DFT results

Q: What does r2SCAN give for a (110) slab of niobium mononitride (NbN) (space group I41md) (7.1 Å thick layer)?
A: The mean distance to the nearest neighbour is 2.135 Å, the distance between the film's outermost nuclei is 6.043 Å and the shortest distance between two atoms is 2.100 Å.

Task: estimate the PBEsol result for the TaW2 (001) surface (space group Fmmm) (6.7 Å thick layer).
Answer: mean distance to the nearest neighbour 2.738 Å, distance between the film's outermost nuclei 4.458 Å and shortest distance between two atoms 2.738 Å